Computed values

compound & case & theory & remark & result \\
\hline
2-atom W cluster on the bare (001) surface of tetragonal, β-Mo2N-type W2N & minimum-energy configuration found, non-reacted with the surface & r2SCAN+rVV10 & this method missed its lab check; rests on an intact structure that is metastable against reacting with the surface; the slab's magnetism may be an artefact; the surface is metastable, as it has a lower form & binding energy per atom against isolated adatoms (positive if bound) 0.33 eV; energy to detach one atom as an isolated adatom 0.66 eV; energy per atom relative to the bulk metal 2.22 eV; binding energy per atom against free atoms (positive if bound) 6.13 eV \\
(-111) surface of hydroxylated monoclinic ZrO2, 4.5 bridging OH groups per nm², following adsorption of 1.5 HCl per nm² & 1.33 nm² slab cell & r2SCAN+rVV10 & a rebuilt layer, which a real surface needn't reach & mean Bader charge (added Cl bonded to 1 Zr) -0.74 e; mean Cl-Zr bond length (added Cl bonded to 1 Zr) 2.602 Å \\
gas-phase dissociation CoCl2(tmeda)⁺ → CoCl2⁺ + tmeda & tmeda: tetramethylethylenediamine & ωB97M-V//ωB97X-D3(BJ) & not checked against measurements & dissociation energy at 0 K 5.14 eV \\
CH2-bridged OSG (SiCOH) with CH2 at 25% of the bridging sites (modeled as Si32C16O48H32) & reaction Si-O + HCl → Si-Cl + H-O of one molecule with one Si-O bond, scission of a representative 1.63 Å bond, with 3 O and 1 C around the attacked silicon and 2 Si subtending 140° at the leaving oxygen & r2SCAN+rVV10 & not checked against measurements; the glass is a bond-switching model & energy of the molecule beside the bond before it reacts (relative to the free gas and the empty glass) -0.35 eV \\
free-standing (0001) film of 4 cation layers cut from hexagonal (P-3m1) La2O3 & Miller indices referred to a 3.9 × 3.9 × 6.1 Å cell, 2×2 surface cell, 5 H2O adsorbed per 53 Å² cell on each surface & r2SCAN on r2SCAN+rVV10 geometries & the same calculation in r2SCAN+rVV10 missed its lab check; the film left that phase as it relaxed, and what it became depends on the search; the phase may yet survive in DFT & energy change from the bare film (per H2O taken up, negative if favorable) -1.229 eV \\
Bi-for-Ba substitution at the (100) 180° domain wall of tetragonal BaTiO3 & under SrTiO3 epitaxial constraint on a and b, charge state +1, defect at (0, 0, 0) in paraelectric-cell coordinates, wall area per defect 65 Å², wall advancing as a flat plane & HSE06 on r2SCAN+rVV10 geometries & not checked against measurements; the defect partly reverses its neighbours; uncorrected for its images' field, which can attract the wall; may not be converged with the cell's length & barrier for the wall to step through the defect (easier direction) 0.200 eV; barrier for the wall to step through the defect (harder direction) 0.607 eV; highest overall climb for the wall to pass the defect (easier direction) 0.645 eV; highest overall climb for the wall to pass the defect (harder direction) 0.646 eV \\
post-abstraction complex for HfF4 + H → HfF3 + HF (gas phase) & spin doublet & ωB97M-V//ωB97X-D3(BJ) & not checked against measurements; strong spin-orbit coupling is left out & enthalpy at 298 K relative to the separated reactants 64.7 kJ/mol \\
CH3C(CH)(CH3)NH2* → CH3C(C)(CH3)NH2* + H* on Mo(110) & - & harmonic transition-state theory on r2SCAN+rVV10//rev-vdW-DF2 & the same calculation in rev-vdW-DF2 missed its lab check on barriers & log10 of the forward rate constant in s⁻¹ (200 °C) 10.1; log10 of the forward rate constant in s⁻¹ (300 °C) 10.6; log10 of the forward rate constant in s⁻¹ (400 °C) 11.0; log10 of the backward rate constant in s⁻¹ (300 °C, per site at unit coverages) 4.4 \\
isolated system of one neutral manganese atom and one neutral lead atom & lowest-lying state found, classical elastic scattering, repulsive part of the interaction, vs. relative kinetic energy & scalar-relativistic CCSD(T) & not checked against measurements & momentum-transfer cross section (at 100 eV) 4.95 Å²; momentum-transfer cross section (at 300 eV) 3.05 Å² \\
bare TiN(100) & reaction Ru(EtCp)2 → C14H17Ru* + H* (by C-H scission, on the surface's metal atoms; Ru(EtCp)2 = bis(ethylcyclopentadienyl)ruthenium) at a full inhibitor layer of butylamine (bound by BuNH2 → C4H10N* + ½ H2; 5.6 per nm²), 1.78 nm² cell & rev-vdW-DF2//r2SCAN+rVV10 & not checked against measurements; other bonds change too & reaction energy (from the separated reactants to the adsorbed products) 2.14 eV \\
hexafluorobutadiene adsorbed on Ir(111), with a quarter layer of O in fcc hollows (2×2) & adsorbed as the whole molecule, 0.98 per square nanometre & r2SCAN+rVV10 & at best metastable, as a reacted form is lower in r2SCAN+rVV10; a bond of the surface opens & net Bader charge on the adsorbate 0.26 e; work function change on adsorption 0.47 eV \\
amorphous Si2N2O slab bearing NH2 (1.7 nm⁻²), OH (3.4 nm⁻²) and NH (3.4 nm⁻²) & reaction O-H* + SiCl4 → O-SiCl3* + HCl, in-plane cell area 1.18 nm² & ωB97M-V//r2SCAN+rVV10 & not checked against measurements; its edge-sharing tetrahedra may be unusually reactive; one patch of a glass that a learned potential made; the slab has a lower form & reaction energy (from the separated reactants to the adsorbed products) -0.69 eV; reaction energy (from the separated reactants to the separated products) -0.68 eV; desorption energy of the gaseous product 0.00 eV \\